Task: estimate the r2SCAN+rVV10 result for Cl adsorbed on Si(111):F, one F per top Si atom (coverage 0.87 per nm²) (remark: an idealized termination; a bond of the surface opens).
Answer: slab deformation energy 2.33 eV, adsorbate-slab interaction energy, excluding deformation energies -4.06 eV, change in nonlocal dispersion energy on adsorption -0.16 eV, zero-point energy change upon adsorption (ΔZPE) 0.04 eV and highest-frequency harmonic mode of the adsorbate 545 cm⁻¹

Task: estimate the r2SCAN + a Boltzmann size-effect model result for D011 Al₃Ni ((100) top surface, current along [001], single crystal with fully diffuse surfaces) (remark: not checked against measurements; its bulk resistivity comes from a calculation that missed its lab check).
Answer: resistivity of a 5 nm wide square wire at 295 K 40.6 uOhm cm, resistivity of a 10 nm wide square wire at 295 K 28.1 uOhm cm and resistivity of a 20 nm wide square wire at 295 K 21.5 uOhm cm

Task: estimate the DFT-HSE06 result for a nearest-neighbor Hᵢ–La_Hf pair in monoclinic hafnium(IV) oxide (P2₁/c) (net spin 0 μB at charge 0 and 1 μB at charge -1) (remark: one charge is never the lowest (negative U)).
Answer: mass-weighted lattice relaxation ΔQ between the 0 and -1 charge states 2.24 amu^½ Å and largest shift in atomic position between the relaxed 0 and -1 charge states 0.17 Å

Task: estimate the DFT-r2SCAN result for O at the asymmetric 22° grain boundary (10 -9 -1 7)/(5 -11 6 7) in hcp Ru (lowest arrangement found, 6.75 solute atoms per nm²).
Answer: min. O-Ru interatomic distance, d_min 1.94 Å, average net Bader charge per O solute atom -0.95 e and average Voronoi volume per O solute atom 11.4 Å³

Q: What does r2SCAN+rVV10 give for perovskite SrHfO₃ with 1 Hf substituting for Sr and 1 Sr vacancy per 8 formula units (lowest arrangement found, stress-free, space group Pmm2) (remark: not checked against measurements)?
A: The O-projected weight of the valence band edge is 0.96, the Hf character of the CBM is 0.79, the Sr character of the CBM is 0.14 and the O character of the CBM is 0.07.

Task: estimate the DFT-HSE06 result for an H interstitial near the Al₂O₃/GaN(0001) interface (3.7 Å into the amorphous Al2O3 from interface 1, the Ga face, (0001), of GaN against Al2O3, bonded to 1 O at charge +1, bonded to 2 Al at charge -1) (remark: one site in one model; this method missed its lab check).
Answer: isotropic H-1 hyperfine coupling constant of the atom with the largest spin density, charge state 0 815.3 MHz

Q: What does ωB97M-V//ωB97X-D3(BJ) give for the gas-phase dissociative electron attachment e⁻ + Ru(NMe2)2 → Ru(NMe2) + NMe2⁻ (remark: not checked against measurements)?
A: The thermochemical threshold at 0 K is 2.32 eV.

Q: What does RPBE//rev-vdW-DF2 give for the reaction SiH2CH2CHCH2* → CH2CHCH2* + SiH2* on Co/Si-terminated CoSi(100) (remark: not checked against measurements)?
A: The ΔE_rxn (species adsorbed separately) is 0.32 eV.